| formula | space group | case | functional | work function [eV] |
|---|---|---|---|---|
| Co6Al19(100) | No. 12 | no spin | r2SCAN | 4.06 |